The reaction Ca-O + NH3 → Ca-NH2 + H-O of one molecule with one Ca-O bond in CaMgSi$_2$O$_6$ (amorphous) (at one 2.38 Å bond picked for a low transition state, with the attacked Ca bonded to 5 O, and the leaving O to 1 Si and 3 Ca at angles of 112°, 118° and 136° to the bond, in the product) was studied in r2SCAN+rVV10 (remark: a learned potential made the glass; other bonds change too), where its distance from the attacked Ca to the leaving O equals 3.37 Å, its distance from the attacked Ca to the molecule's N equals 2.27 Å, its distance from the molecule's N to the transferred H equals 2.97 Å and its distance from the leaving O to the transferred H equals 0.99 Å.